Calculated properties

Sc5Zr3N8 in R-3m; DFT (PBEsol); N(E) within ~0.4 eV of EF 0.199 states/eV per atom